DFT results

GGA-PBEsol predicts that Na$_3$SSe$_3$Ta in #160 has a volume of 44 A^3/atom.